First-principles data

vdW-DF-C09 predicts that wurtzite InN(10-10) (12.3 Å thick film) has an electron affinity of 4.84 eV. In experiments on InN (P63mc), the electron affinity is 5.8 eV (approximate).